Formula  Case  Method  Ga kinetic energy perpendicular to the surface at 8.51 fs [eV]  Ga kinetic energy perpendicular to the surface at 18 fs [eV]  Ga kinetic energy perpendicular to the surface at 26.99 fs [eV]  Ga kinetic energy perpendicular to the surface at 38.98 fs [eV]  Ga kinetic energy perpendicular to the surface at 51.81 fs [eV]  Ga kinetic energy perpendicular to the surface at 63.22 fs [eV]
restructured bare β-Ga2O3(010) surface  recoil ejection of Ga from the surface, outward normal impulse on the gallium atom, bound to the surface via 4 oxygen neighbors and recessed 0.29 Å from the highest atom, recoil energy 14.6 eV, one trajectory in a 1.37 nm² cell at 0 K  r2SCAN molecular dynamics  13.02  9.90  8.03  6.65  5.97  5.11